Calculated properties

* Si0.5Ge0.5(100)(2×1) at 1 ML H coverage (one H on each dimer atom), inhibitor layer of aniline (bound by aniline → C6H6N* + H*, opening a bond of the surface), 1.22 nm² cell: ωB97M-V//r2SCAN+rVV10 (remark: r2SCAN+rVV10 missed its lab check on layers' densities and losses; this layer may not form) ΔE per molecule added, θ = 0 → 0.8 nm⁻² -0.68 eV, ΔE per molecule added, θ = 0.8 → 1.6 nm⁻² -1.04 eV, ΔE per molecule added, θ = 1.6 → 2.4 nm⁻² -0.55 eV, ΔE per molecule added, θ = 2.4 → 3.3 nm⁻² -0.63 eV
* unmodified copper (100), ordered monolayer of the phosphonic acid C4H11O3P (R-PO(OH)2 → RPO3H* + ½ H2, R = butyl): rev-vdW-DF2 (remark: not checked against measurements; a small difference, which magnifies errors) ΔE_rxn per additional molecule for a coverage change from 3.94 to 4.51 nm⁻² (exothermic if negative) -2.6 eV
* a-Si3N4 with 4.3 NH2/nm² and 4.3 NH/nm², inhibitor layer of (3-aminopropyl)triethoxysilane (bound by APTES → SiC9H22NO3* + H*, opening a bond of the surface), 1.16 nm² cell: HSE06-D3(BJ)//r2SCAN+rVV10 (remark: r2SCAN+rVV10 missed its lab check on layers' densities and losses; one patch of a glass that a learned potential made; sensitive to the site; the slab has a lower form; this layer may not form) ΔE per molecule added, θ = 0 → 0.9 nm⁻² -1.72 eV, ΔE per molecule added, θ = 0.9 → 1.7 nm⁻² -1.82 eV, ΔE per molecule added, θ = 1.7 → 2.6 nm⁻² -0.82 eV
* bare Co(0001), ordered monolayer of the thiol C4H10S (R-SH → RS* + ½ H2, R = butyl): BEEF-vdW on rev-vdW-DF2 geometries (remark: not checked against measurements; a small difference, which magnifies errors) ΔE_rxn per additional molecule for a coverage change from 3.81 to 4.76 nm⁻² (exothermic if negative) -1.4 eV, ΔE_rxn per additional molecule for a coverage change from 4.76 to 5.44 nm⁻² (exothermic if negative) -1.5 eV
* bare W(110) slab, inhibitor layer of (diethylamino)trimethylsilane (bound by SiMe3(NEt2) → SiC7H18N* + ½ H2), 1.48 nm² cell: optB88-vdW//r2SCAN+rVV10 (remark: r2SCAN+rVV10 missed its lab check on layers' densities and losses) ΔE per molecule added, θ = 0 → 0.7 nm⁻² -1.21 eV, ΔE per molecule added, θ = 0.7 → 1.3 nm⁻² -1.14 eV, ΔE per molecule added, θ = 1.3 → 2 nm⁻² -1.02 eV
* bare Mo(110), ordered monolayer of the alkyne C14H26 (R-C≡CH → RCC* + ½ H2, R = dodecyl): BEEF-vdW on rev-vdW-DF2 geometries (remark: not checked against measurements; a small difference, which magnifies errors) ΔE_rxn per additional molecule for a coverage change from 3.58 to 4.09 nm⁻² (exothermic if negative) -3.0 eV, ΔE_rxn per additional molecule for a coverage change from 4.09 to 4.77 nm⁻² (exothermic if negative) -3.3 eV
* amorphous SiO2 with 4.1×10¹⁴ OH/cm², inhibitor layer of 1,2-ethanedithiol (bound by ethanedithiol → C2H5S2* + H*, opening a bond of the surface), 1.45 nm² cell: optB88-vdW//r2SCAN+rVV10 (remark: r2SCAN+rVV10 missed its lab check on layers' densities and losses; one patch of a glass that a learned potential made; sensitive to the site; the slab has a lower form; this layer may not form) ΔE per molecule added, θ = 0 → 0.7 nm⁻² -1.33 eV, ΔE per molecule added, θ = 0.7 → 1.4 nm⁻² -0.15 eV, ΔE per molecule added, θ = 1.4 → 2.1 nm⁻² -0.53 eV, ΔE per molecule added, θ = 2.1 → 2.8 nm⁻² -0.42 eV, ΔE per molecule added, θ = 2.8 → 3.4 nm⁻² -0.51 eV, ΔE per molecule added, θ = 3.4 → 4.1 nm⁻² 0.02 eV
* clean anatase TiO2(101) surface, ordered monolayer of the thiol C10H5F17S (R-SH → RS* + H*, R = 1H,1H,2H,2H-perfluorodecyl, H* on a surface anion): r2SCAN+rVV10 on rev-vdW-DF2 geometries (remark: not checked against measurements; a small difference, which magnifies errors; at one density or more, protons moved, so the layer isn't quite the equation's product) ΔE_rxn per additional molecule for a coverage change from 2.07 to 2.58 nm⁻² (exothermic if negative) -1.8 eV, ΔE_rxn per additional molecule for a coverage change from 2.58 to 3.45 nm⁻² (exothermic if negative) -1.5 eV
* alpha-phase Al2O3 with a clean exposed (0001) plane, ordered monolayer of the carboxylic acid C9H18O2 (R-COOH → RCOO* + H*, R = octyl, H* on a surface anion): BEEF-vdW on rev-vdW-DF2 geometries (remark: not checked against measurements; a small difference, which magnifies errors) ΔE_rxn per additional molecule for a coverage change from 2.56 to 3.41 nm⁻² (exothermic if negative) -2.9 eV, ΔE_rxn per additional molecule for a coverage change from 3.41 to 5.11 nm⁻² (exothermic if negative) -1.7 eV
* unmodified ruthenium (0001), ordered monolayer of the thiol C10H5F17S (R-SH → RS* + ½ H2, R = 1H,1H,2H,2H-perfluorodecyl): rev-vdW-DF2 (remark: not checked against measurements; a small difference, which magnifies errors) ΔE_rxn per additional molecule for a coverage change from 2.27 to 2.65 nm⁻² (exothermic if negative) -3.2 eV, ΔE_rxn per additional molecule for a coverage change from 2.65 to 3.17 nm⁻² (exothermic if negative) -2.5 eV
* pristine m-ZrO2(-111), ordered monolayer of the thiol C10H5F17S (R-SH → RS* + H*, R = 1H,1H,2H,2H-perfluorodecyl, H* on a surface anion): BEEF-vdW on rev-vdW-DF2 geometries (remark: not checked against measurements; a small difference, which magnifies errors; at one density or more, protons moved, so the layer isn't quite the equation's product) ΔE_rxn per additional molecule for a coverage change from 2.25 to 3.38 nm⁻² (exothermic if negative) -1.6 eV
* pristine (111) face of Cu2O, ordered monolayer of the carboxylic acid C13H10O2 (R-COOH → RCOO* + H*, R = biphenyl-4-yl, H* on a surface anion): r2SCAN+rVV10 on rev-vdW-DF2 geometries (remark: not checked against measurements; a non-stoichiometric surface may be more stable; a small difference, which magnifies errors; at one density or more, not every molecule is bonded to the surface; at one density or more, protons moved, so the layer isn't quite the equation's product; at one density or more, includes a rearrangement of the surface) ΔE_rxn per additional molecule for a coverage change from 3.23 to 4.84 nm⁻² (exothermic if negative) -1.6 eV